According to PET-OMat-S (machine-learned potential), Hf3ZrNi6 (Cm) has a formation energy of -0.43 eV per atom.
At the hybrid DFT (HSE06) level, MgBa₃Ge₂ (Ibam) shows a formation energy of -0.52 eV per atom.
At the rev-vdW-DF2 level, PdIrLa₂ (Fm3̄m) (remark: doubtful: it includes the strain energy of another functional's geometry) shows a formation energy of -0.65 eV per atom.
According to MS0, Al₅Co₂ (P6₃/mmc) (remark: doubtful: it includes the strain energy of another functional's geometry) has a formation energy of -0.46 eV per atom. Measurements on it find a formation enthalpy of -294 kJ/mol (ε).
According to DFT (r2SCAN), KCN₆O₂ (P1̄) has a formation energy of -0.01 eV per atom.
At the PET-OMat-S (machine-learned potential) level, Cu₂HfSc₃ (P4/mmm) shows a formation energy of -0.16 eV per atom.
At the DFT (r2SCAN) level, Sr2UCoO6 (Fm-3m) shows a formation energy of -2.86 eV per atom.
According to DFT (PBEsol), Zr₂PdCo₃Si₄ (C222) has a formation energy of -0.86 eV per atom.
According to r2SCAN+SOC, Nb₆CN₂ (P3̄1m) (remark: doubtful: it includes the strain energy of another functional's geometry) has a formation energy of -0.92 eV per atom.
At the DFT (r2SCAN) level, Sr2PdCuAs4 (Amm2) shows a formation energy of -0.80 eV per atom.
According to DFT (r2SCAN), Sn₂CuCo (P3̄m1) has a formation energy of 0.06 eV per atom.
At the DFT (LDA) level, TaNb₅Ge₄ (P4/m) (remark: doubtful: it includes the strain energy of another functional's geometry) shows a formation energy of -0.47 eV per atom.
According to DFT (r2SCAN), Ga4TeSe2S (P2/m) (remark: doubtful: it includes the strain energy of another functional's geometry) has a formation energy of -0.62 eV per atom.
According to PET-OMat-S (machine-learned potential), Au₈Rh (I4/mmm) has a formation energy of 0.04 eV per atom.
At the DFT (PBEsol) level, Al2TaNbO8 (Cm) shows a formation energy of -2.99 eV per atom.
According to DFT (r2SCAN), CuFeSbAsO₆ (R3) (remark: doubtful: it includes the strain energy of another functional's geometry) has a formation energy of -1.10 eV per atom.